DFT results

Ta2Ti2Sc9C11 (P-1, no. 2) by r2SCAN (remark: the magnetic order is undecided) → size of the spin polarisation at Fermi level 82 %
Y4CaN4 (R3m, no. 160) by r2SCAN (remark: the magnetic order is undecided) → size of the spin polarisation at Fermi level 0.00 %